Simulation summary

| crystal | symmetry | system | functional | result |
|---|---|---|---|---|
| BiLi3 (0001) | P6_3/mmc, No. 194 | 17.0-Å-thick slab | GGA-PBE | ⟨dNN⟩ 2.748 Å; height difference between the highest and lowest nuclei in the film 15.21 Å; minimum atomic pair distance r_min 2.647 Å |
| Pb2SeTe (11-20) | R-3m, No. 166 | 6.8-Å-thick slab | GGA-PBE | ⟨dNN⟩ 3.077 Å; height difference between the highest and lowest nuclei in the film 4.647 Å; minimum atomic pair distance r_min 3.014 Å |
| Ni3Fe2 | - | (100)-oriented film, ~7 Å slab cut parallel to {211} of the cubic parent structure, with Pt occupying the outermost Ni sites | GGA-PBE | ⟨dNN⟩ 2.474 Å; vertical height h between the lowest and highest atoms 6.711 Å; distance from a substituted site to the nearest host atom in the film 2.587 Å |
| NiRhAs (100) | P4/nmm, No. 129 | 7.1-Å-thick slab | GGA-PBEsol | ⟨dNN⟩ 2.348 Å; height difference between the highest and lowest nuclei in the film 5.415 Å; minimum atomic pair distance r_min 2.321 Å |